Computed values

compound & space group & case & theory & result & expt. \\
\hline
orthorhombic Ag2BiSbS2Cl4 & Amm2 & - & rev-vdW-DF2 & onset of strong absorption (10 per μm) 2.247 eV; reflectance at 589 nm 31.56 %; refractive index at 589 nm 3.541; extinction coefficient at 589 nm 0.271; refractive index at 193 nm 1.462; extinction coefficient at 193 nm 1.473 & - \\
BaGeAs2O8 & C2/m & +0.8% biaxial strain in the (001) plane & r²SCAN & onset of strong absorption (10 per μm) 5.124 eV; reflectance at 589 nm 8.633 %; refractive index at 589 nm 1.832; extinction coefficient at 589 nm 0.000; refractive index at 193 nm 2.126; extinction coefficient at 193 nm 0.465 & - \\
Ag2InAlSSe3 & P1 & - & PBE0 & onset of strong absorption (10 per μm) 3.535 eV; reflectance at 589 nm 19.06 %; refractive index at 589 nm 2.550; extinction coefficient at 589 nm 0.000; refractive index at 193 nm 2.505; extinction coefficient at 193 nm 1.473 & - \\
MoS2 & P-6m2 & - & rev-vdW-DF2 & onset of strong absorption (10 per μm) 1.886 eV; reflectance at 589 nm 39.95 %; refractive index at 589 nm 4.365; extinction coefficient at 589 nm 0.539; refractive index at 193 nm 1.516; extinction coefficient at 193 nm 2.354 & MoS2 (molybdenite, P63/mmc): refractive index = 4.7 (at 589.3 nm) \\
BaSrLaBiO6 & Cm & - & B1WC & onset of strong absorption (10 per μm) 4.277 eV; reflectance at 589 nm 11.85 %; refractive index at 589 nm 2.050; extinction coefficient at 589 nm 0.000; refractive index at 193 nm 2.307; extinction coefficient at 193 nm 0.094 & - \\
monoclinic AgAlS2O8 & C2/m & - & r²SCAN & onset of strong absorption (10 per μm) 7.047 eV; reflectance at 589 nm 6.197 %; refractive index at 589 nm 1.663; extinction coefficient at 589 nm 0.000; refractive index at 193 nm 1.904; extinction coefficient at 193 nm 0.018 & - \\
rhombohedral LuSiO & R-3m & - & MS1 & onset of strong absorption (10 per μm) 2.231 eV; reflectance at 589 nm 33.94 %; refractive index at 589 nm 3.767; extinction coefficient at 589 nm 0.290; refractive index at 193 nm 1.667; extinction coefficient at 193 nm 2.087 & - \\
rhombohedral Lu2MoWN6 & R3 & - & GGA-PBEsol & onset of strong absorption (10 per μm) 1.609 eV; reflectance at 589 nm 46.13 %; refractive index at 589 nm 4.524; refractive index at 193 nm 2.293; extinction coefficient at 193 nm 1.655 & - \\